Computed values

BeZn2 (I4/mmm)
functional: PET-OMat-S (machine-learned potential)
remark: without LO-TO splitting
maximum zone-center phonon frequency (no LO-TO splitting): 335 cm⁻¹

AgCu3 (I4/mmm, #139)
functional: PBEsol
V/N: 12.7 A^3/atom

Au3Ge (Pm-3m, #221)
functional: PBEsol
Poisson's ratio (Voigt–Reuss–Hill average): 0.469
longitudinal sound velocity v_l (polycrystalline): 3.060 km s⁻¹
polycrystalline transverse sound velocity: 0.742 km s⁻¹
Debye temperature derived from elastic moduli: 97.59 K

Al3O10ScSi2 (Pnn2, #34)
functional: r2SCAN
direction-averaged hole mass m_h (harmonic mean): 3.374 m0